First-principles data

With r²SCAN, we obtain for Nb6MnFe (I4/mmm) a second-order elastic constant C11 of 170 GPa, a second-order elastic constant C12 of 126 GPa, a second-order elastic constant C13 of 114 GPa, a second-order elastic constant C33 of 243 GPa, a second-order elastic constant C44 of 28.4 GPa and a second-order elastic constant C66 of 56.3 GPa. With r²SCAN, we obtain for ZrRhGa intermetallic (#62) a NN Rh–Ga separation of 2.49 Å and a NN Zr–Ga separation of 2.87 Å. Calculations on the iron gallium sulfide FeGa2S4 (#121) with r²SCAN yield a mean Fe Bader volume of 13.2 Å^3, a mean Ga Bader volume of 12.5 Å^3 and a mean S Bader volume of 27.2 Å^3. With HSE, we obtain for the bismuth scandium osmium oxide BiSc2OsO8 (#65) a calculated energy band gap of 1.06 eV. Calculations on C13H14BrNO4 (C2) with r2SCAN+SOC yield a SOC-induced valence-band spin splitting of 2 meV and a spin-orbit-induced spin splitting in the conduction band of 0.00 meV. With r²SCAN, we obtain for PaPt6In intermetallic (#123) a ρ × λ (worst axis) of 213 ×10⁻¹⁶ Ω m². With r²SCAN, we obtain for LaWMoSi2C (#47) a position of the reflectivity dip of 470 nm and a dip reflectivity R_dip of 45 %. With HSE, we obtain for CaCrP2O7 (#14) a calculated energy band gap of 3.92 eV. Calculations on Y6C2TeSe3 (#12) with HSE yield a calculated band gap including spin-orbit coupling of 0.00 eV. With r²SCAN, we obtain for the rubidium silver sulfide Rb2Ag4S3 (#12) a NN Ag–S separation of 2.48 Å and a NN Rb–S separation of 3.32 Å. Calculations on the zirconium vanadium gold nitride Zr2VAuN (#123) with r²SCAN yield a slope of ln(magnetic moment) vs. ln(volume) of 1.06 and a hydrostatic bulk modulus of 174 GPa. Calculations on the francium aluminum hydride Fr3Al2H9 (#194) with r²SCAN yield an energy above the ground-state hull of 0.0 meV/atom, a density ρ of 4.57 g cm⁻³ and a formation energy E_f calculated with spin–orbit coupling (SOC) of -0.301 eV per atom.